Simulation summary

Q: What does DFT (PBEsol) give for a (013) slab of B5CN4 (space group Pmma, no. 51)?
A: The specific surface energy is 3.3 J m-2.

Q: What does r2SCAN+rVV10 give for a (105) slab of In4Sb3Se (space group I-42m, no. 121) (remark: perhaps lowered by a distortion)?
A: The specific surface energy is 0.5 J m-2.

Q: What does r2SCAN+rVV10 give for the (100) surface of Zn2SnSiN4 (space group Pc)?
A: The specific surface energy is 2.1 J m-2.

Task: estimate the r2SCAN meta-GGA result for a (110) slab of Co2O7Tl2 (space group Fd-3m, no. 227).
Answer: specific surface energy 1.1 J m-2

Task: estimate the r2SCAN+rVV10 result for the (112) surface of Pt2ZnAl (space group P4/mmm).
Answer: specific surface energy 1.8 J m-2

Q: What does r2SCAN meta-GGA give for the (0001) surface of Zr8N9 (space group P-3m1)?
A: The specific surface energy is 0.4 J m-2.

Task: estimate the r2SCAN meta-GGA result for the (001) surface of Mg8PtCd7Sn16P32 (space group P-4).
Answer: specific surface energy 0.8 J m-2

Task: estimate the r2SCAN meta-GGA result for the (120) surface of Rh3BO6 (space group Pnma) (remark: may be polar).
Answer: specific surface energy 1.6 J m-2

Q: What does r2SCAN meta-GGA give for the (210) surface of Ti4Re3Pd (space group P4/mmm)?
A: The specific surface energy is 2.9 J m-2.

Q: What does r2SCAN meta-GGA give for a (201) slab of As2HfMg (space group Pnnm, no. 58)?
A: The specific surface energy is 1.0 J m-2.

Q: What does r2SCAN meta-GGA give for the (135) surface of Y3Ge5 (space group Fdd2)?
A: The specific surface energy is 0.9 J m-2.

Task: estimate the r2SCAN meta-GGA result for a (01-12) slab of GeO4Ti (space group P3121, no. 152).
Answer: specific surface energy 0.8 J m-2

Q: What does r2SCAN meta-GGA give for a (100) slab of HfScSe4Tl (space group Pnma, no. 62)?
A: The specific surface energy is 0.4 J m-2.

Q: What does r2SCAN meta-GGA give for a (320) slab of InLu2Si2 (space group Pbam, no. 55)?
A: The specific surface energy is 1.0 J m-2.

Q: What does r2SCAN meta-GGA give for a (20-1) slab of Cu2FNb7O20Tc (space group Cm, no. 8)?
A: The specific surface energy is 0.9 J m-2.

Task: estimate the r2SCAN meta-GGA result for a (310) slab of B3Co2Fe3 (space group I-42m, no. 121).
Answer: specific surface energy 2.6 J m-2